Mg2AuZn (P21/m) was studied in DFT-r2SCAN, where its avg. Bader vol. (Mg) equals 6.7 Å³, its avg. Bader vol. (Au) equals 34.7 Å³ and its avg. Bader vol. (Zn) equals 23.9 Å³.
BaMg4Zn (Pmma) was studied in DFT-r2SCAN, where its modulus of rigidity (G) equals 15.5 GPa, its elastic modulus (E) equals 39.4 GPa, its Poisson ratio (ν) equals 0.27, its calculated density equals 3.05 g/cc, its inverse volume compressibility equals 28.4 GPa and its elastic anisotropy index Aᵁ equals 1.9.
BaSrPd2Tl4 (Amm2) was studied in DFT-r2SCAN, where its imaginary dielectric function ε2 (interband only) at 3 eV equals 12 and its imaginary dielectric function ε2 (interband only) at 5 eV equals 3.8.
SnHSe2 (Pm) was studied in r²SCAN+rVV10, where its per-atom electron population of the occupied Sn(5s) states equals 1.6, its occupied Sn 5s band centre relative to the VBM equals -6.68 eV, its per-atom electron population of the occupied Sn(5p) states equals 1.9, its per-atom electron population of the occupied H(1s) states equals 0.7, its occupied H 1s band centre relative to the VBM equals -5.96 eV and its per-atom electron population of the occupied Se(4p) states equals 4.4.
Sc5Ga2Te (I4/mcm) was studied in DFT-r2SCAN, where its total spin moment (SOC included) equals 3.09 μB per formula unit.
Within DFT-r2SCAN, Cu3Ag4 (I4/mmm) is found to have an avg. Bader vol. (Cu) of 12.3 Å³ and an avg. Bader vol. (Ag) of 16.7 Å³.
K2Mg2SeS2 (C2/m) was studied in r²SCAN+rVV10, where its VB1–VB2 splitting equals 0.80 eV.
Within DFT-r2SCAN, vanadium antimonate (P21/c) is found to have an average electron effective mass of 6.30 mₑ.